crystal; symmetry; case; functional; remark; result
Y6As3TeS2; C2/m; neutral As vacancy (site 1 of 2), 36-atom cell, from the pure elements; DFT-PBEsol; doubtful: it relaxed to a cell whose proportions differ from the given one's by over 8%; E_form 3.66 eV
Sc3Ga4Ge2; P-62m; (10-10) surface, 11.9 Å film; DFT-HSE06; -; computed E_gap 0.00 eV
Si4Ge3Sn; Cmm2; -; rev-vdW-DF2; -; computed energy gap between occupied and unoccupied states 0.075 eV
MgCd2O3; Cc; (010) surface, 5.2 Å film; DFT-HSE06; -; "average nearest-neighbour interatomic distance 1.959 Å; separation of the film's two opposite outermost atomic planes 3.531 Å; shortest interatomic distance d_min 1.872 Å"
BiIn2Pd8; Cmmm; substitutional Sn on the In site, 1 of 6 replaced; optB86b-vdW; -; DOS within ~0.4 eV of E_F 0.431 states/eV per atom
SrSbO2Cl (010) surface; P21/m; 12.5 Å thin film; MACE-MPA-0 (machine-learned potential); -; E_surf 0.42 J/m²
CABB; I4/mmm; substitutional Te on the Br site, 1 of 18 replaced; DFT-r2SCAN; -; substitution energy E_sub 2.49 eV
ZnNiAs; P4/nmm; neutral interstitial Ni, 24-atom simulation cell, with respect to the elemental phases; DFT-r2SCAN; -; E_form 0.53 eV
Ti3InN2; P63/mmc; -; vdW-DF2; -; DOS within ~0.4 eV of E_F 0.556 states/eV per atom
Co7Rh6Ir; P3m1; substitutional Ru on the Co site (site 4 of 7), dopant: Ru, 14.3%; DFT-r2SCAN; -; "a-axis lattice constant 2.649 Å; lattice parameter c 29.38 Å; mean distance between the dopant and its 12 nearest neighbours 2.630 Å; relative change in volume per atom 1.431 %"
Cu2BSe3 (100) surface; Cmc21; 5.5 Å thin film; DFT-PBEsol; -; E_surf 0.42 J/m²
Cu2MnGeSe4; I-42m; -; DFT-r2SCAN; -; "DOS within ~0.4 eV of E_F 0.121 states/eV per atom; spin polarization near the Fermi level 11.57 %; maximum local spin moment 4.268 Bohr magnetons"